{"formula": "GeSn9", "sg": "No. 160", "case": "+3% biaxial strain in the (0001) plane", "xc": "DFT-LDA", "electronic DOS in a window of about ±0.2 eV centered on the Fermi energy [states/eV per atom]": 0.076, "elastic strain energy [meV atom⁻¹]": 17.58, "mean in-plane normal stress in the tension-positive convention [GPa]": 2.720}
{"formula": "MgS4V2", "sg": "No. 12", "case": "on the lattice of MgV2Se4", "xc": "SOGGA", "calculated E_gap [eV]": 0.0}
{"formula": "CdGaSbTe", "sg": "No. 160", "case": "+0.75% biaxial strain in the (0001) plane", "xc": "DFT (r2SCAN)", "lattice strain Δd/d0 of the (0001) planes [%]": -0.417}
{"formula": "Al3GaSSe2Te", "sg": "No. 6", "xc": "PET-MAD-S 1.6+D3(BJ) (machine-learned potential)", "enthalpy of formation [eV per atom]": -0.7}